DFT-r2SCAN run on PtLa₄SeTe₂ [Imma] finished: average volume per atom = 31.7 Å³/atom
r2SCAN+SOC run on Zn₅Hf₄Sc [P4/mmm], (110) surface plane, 9.2 Å film finished: WF = 4.20 eV
DFT-PBEsol run on ZnAuNi₂, (100)-cut slab, about 8 Å thick (on the ordered crystal's own axes), with Cu for the outermost Au finished: net spin moment = 0.05 μB/atom
r2SCAN+rVV10 run on CuYAs₂ [C2/m], substitutional antimony on the arsenic site (4-fold site), 1 in 16 (remark: doubtful: the cells may differ in a second way, such as a distortion that only some of them made, so their differences needn't come from the stated change) finished: energy of substitution = 0.80 eV
DFT (LDA) run on Ga₆InAs₃Sb₄ [Imm2], neutral vacancy on the gallium sublattice (site 4 of 6), 28-atom cell, from the pure elements (remark: doubtful: it includes the strain energy of another functional's geometry) finished: energy of formation = 3.23 eV
DFT-PBEsol run on YIrSi3 [I4mm], Ga substituting for Si (5-fold site), 1 in 15 finished: D(E) averaged from about 0.4 eV below to about 0.4 eV above E_F = 0.285 states/eV per atom
DFT-HSE06 run on TaBaNO₂ [Imma] finished: lowest photon energy hν with α ≥ 10 μm⁻¹ = 2.833 eV, reflectivity at 589 nm = 19.37 %, 589 nm refractive index = 2.546, k (589 nm) = 0.239, 193 nm refractive index = 2.239, k (193 nm) = 0.932
DFT-r2SCAN run on RhCaSb₂ [P4/nmm], (101) surface plane, 7.9 Å film finished: γ_surf = 0.56 J/m2